First-principles data

When a surface Al atom (bonded to 2 F and O, and to F of the adsorbate; 0.2 Å below the adsorbate-free surface's top heavy atom) beside intact adsorbed BF3 on F-terminated amorphous Al₂O₃ (7.2 F nm⁻²) (coverage 0.90 per nm²) is calculated with r2SCAN ΔSCF on r2SCAN+rVV10 geometries (remark: its lab check passed, but had no case like this; one small patch, and a learned potential made the glass; the surface is metastable, as it has a lower form; a bond of the surface opens), the ΔBE(Al 2p3/2) vs. the substrate peak is 0.13 eV, the ΔBE_initial(Al 2p3/2) vs. substrate peak is -0.79 eV and the ΔBE_final(Al 2p3/2) vs. substrate peak is 0.92 eV. We ran PBEsol ΔSCF on r2SCAN+rVV10 geometries on a surface Al atom (bonded to 3 N, and to O of the adsorbate; level with the adsorbate-free surface's top heavy atom) beside intact adsorbed MoO2Cl2 on AlN(101̄0) (clean surface) (coverage 1.08 per nm²) (remark: its lab check passed, but had no case like this; partly dissociated, with a bond stretched by over 18%; at best metastable, as a reacted form is lower) and found that its ΔBE(Al 2p3/2) vs. the substrate peak is 0.30 eV.